{"formula": "H at the Σ11 (113)[1-10] symmetric tilt grain boundary in fcc Cu", "case": "interstitial, 3.14 solute atoms per nm²", "xc": "r2SCAN meta-GGA", "d_min(H-Cu) [Å]": 1.78, "net Bader charge of the H solute atom [e]": -0.28, "solute-induced expansion normal to the boundary (relative to the clean boundary) [Å]": 0.05}